- H$_2$O$_2$ on Si-CH$_3$-terminated α-cristobalite SiO$_2$(101) (4.9 Si-CH$_3$ per nm²), coverage 0.61 per nm², intact: r2SCAN+rVV10 substrate deformation energy E$_{def}$,sub 0.05 eV, adsorbate deformation energy 0.05 eV, interaction energy between the distorted adsorbate and distorted surface -0.59 eV, nonlocal dispersion contribution to the adsorption energy -0.16 eV, adsorption ΔZPE 0.06 eV, highest-frequency harmonic mode of the adsorbate 3673 cm-1